Computed values

With DFT (PBEsol), we obtain for ZrCo2Si2 [I4/mmm] (biaxially strained by -2% in the (001) plane) a calculated bandgap energy of 0.00 eV.